First-principles data

ordered Mg₀.₅Zn₀.₅O (P4/mmm) was studied in rigid-ion Morse (force field), where its E_mix (ref. MgO and ZnO, both Fm3̄m) equals 3.407 meV/atom.

Within r2SCAN+rVV10+SOC, a two-dimensional structure of Pb1 Se2 Sn1 Te1 (R3m) (1 layer) is found to have a density of electronic states g(E) within roughly 0.2 eV on either side of the Fermi level of 0.427 states/eV per atom.

An Y_Hg× center in Co1 Hf3 Hg2 Y3 (Amm2) (27-atom cell) was studied in r2SCAN, where its density of electronic states g(E) within roughly 0.4 eV on either side of the Fermi level equals 1.014 states/eV per atom.

CdHgZn2S4 (Cm) was studied in PBE+D3 (remark: doubtful: it includes the strain energy of another functional's geometry), where its ΔEf equals -0.6 eV/atom.